Computed values

Q: What does r²SCAN+D3(BJ) give for TaSeS in R3m (2 + 2 superlattice)?
A: The atomic volume is 20.9 Å³/atom.

Q: What does DFT (r2SCAN) give for MgY3Al2 in P4/mmm?
A: The calculated bandgap is 0.00 eV.

Task: estimate the r²SCAN+SOC result for orthorhombic LaCuHgAu in Amm2, orthorhombic (1 + 1 superlattice).
Answer: calculated bandgap 0.00 eV

Q: What does SevenNet-l3i5 (machine-learned potential) give for HfFe4Zn in F-43m?
A: The G_VRH is 51.63 GPa, the modulus of elasticity (Hill average) is 140.5 GPa, the second-order elastic constant C11 is 218.0 GPa, the second-order elastic constant C12 is 142.3 GPa, the second-order elastic constant C44 is 63.59 GPa and the Γ-point frequency of the computational cell's topmost phonon branch is 419.8 cm⁻¹.